DFT results

compound & space group & theory & formation energy from the elements [eV/atom] \\
\hline
Ru2Sb & Fm-3m & r2SCAN+rVV10 & 0.42 \\